kesterite Ag2ZnSiS4 by DD-r2SCANH with spin-orbit coupling -> calculated band gap 3.3 eV; vs experimental value: Ag2ZnSiS4 (monoclinic, Pc): band gap = 3.28 eV (direct)